Simulation summary

## Ag2 Ba1 Mn1 O8 V2 [P-3, no. 147], (0001) surface
r²SCAN+U results
surface energy σ: 0.63 J m⁻²

## La4 S3 [Cmmm, no. 65], (010) surface
DFT (r2SCAN) results
surface energy σ: 0.66 J m⁻²

## As1 Sc3 Te2 [C2/m, no. 12], (131) surface
DFT-PBEsol results
surface energy σ: 0.54 J m⁻²

## As2 Ba1 Cu4 [R-3m, no. 166], (10-14) surface
r²SCAN+rVV10 results
surface energy σ: 0.87 J m⁻²